Simulation summary

* bilayer of GaSe-type GaInTe2 (Te-Ga-In-Te from the bottom) midway between AbbA BaaB and AbbA CbbC stacking, stacking listed bottom to top, anions in uppercase: rev-vdW-DF2 (remark: not checked against measurements; sensitive to the choice of valence shells) ΔE relative to AbbA BaaB stacking 18.60 meV per unit cell, vertical distance between the nearest atomic planes of adjacent layers 3.470 angstrom
* a bilayer of GaSe-type In2SSe (S-In-In-Se from the bottom) on GaSe-type In2SSe (Se-In-In-S from the bottom) in AbbA AccA stacking, sites lettered from the bottom, anions in capitals: optB86b-vdW (remark: not checked against measurements; sensitive to the choice of valence shells) ΔE relative to AbbA BaaB stacking 95.88 meV per unit cell, vertical distance between the nearest atomic planes of adjacent layers 3.684 angstrom
* an antiparallel bilayer of GaSe-type InTe in AbbA CbbC stacking, sites lettered from the bottom, anions in capitals: r2SCAN+rVV10 (remark: not checked against measurements) ΔE relative to AbbA BaaB stacking -0.56 meV per unit cell